{"formula": "monoclinic O2Zr", "case": "complex formed by a gallium-for-zirconium substitution and a carbon-for-oxygen substitution, charge 0, spin 1/2, on the O site with 3 Zr at a mean 2.09 Å, about C1 symmetry, nucleus: Zr with 7 O at 2.04 to 2.35 Å, 3.32 Å from the atom with the most spin", "xc": "DFT-HSE06", "remark": "this charge is never the stable one; the isotropic part is numerically unsure by about 3 MHz; the isotropic part lacks core polarization", "smallest-magnitude principal value of the ⁹¹Zr hyperfine tensor [MHz]": -6.45, "⁹¹Zr hyperfine interaction tensor eigenvalue of second-largest magnitude [MHz]": -7.03, "A(⁹¹Zr) principal value (largest in magnitude) [MHz]": -11.5}
{"formula": "HfO4Zr", "sg": "Pc", "case": "complex formed by a titanium-for-hafnium substitution and a lanthanum-for-zirconium substitution, polar orthorhombic phase, Hf and Zr in alternate (001) planes, charge -2, spin 1/2, about C1 symmetry, nucleus: Zr with 7 O at 2.05 to 2.26 Å, 3.47 Å from the atom with the most spin", "xc": "DFT-HSE06", "remark": "hardly checked against measurements for such a metal; the isotropic part is numerically unsure by about 3 MHz; the isotropic part lacks core polarization", "smallest-magnitude principal value of the ⁹¹Zr hyperfine tensor [MHz]": -2.35, "⁹¹Zr hyperfine interaction tensor eigenvalue of second-largest magnitude [MHz]": -2.64, "A(⁹¹Zr) principal value (largest in magnitude) [MHz]": -3.20}
{"formula": "β-Ga2O3", "case": "complex formed by a zirconium-for-gallium substitution and an iron-for-gallium substitution, charge +1, spin 5/2, on the Ga site with 6 O at a mean 2.00 Å and the Ga site with 6 O at a mean 2.00 Å, about C1 symmetry, nucleus: Zr with 6 O at 2.01 to 2.17 Å, part of the defect, 3.13 Å from the atom with the most spin", "xc": "DFT-HSE06", "remark": "hardly checked against measurements for such a metal; the isotropic part is numerically unsure by about 3 MHz; the isotropic part lacks core polarization", "smallest-magnitude principal value of the ⁹¹Zr hyperfine tensor [MHz]": -0.89, "⁹¹Zr hyperfine interaction tensor eigenvalue of second-largest magnitude [MHz]": -1.15, "A(⁹¹Zr) principal value (largest in magnitude) [MHz]": -1.67}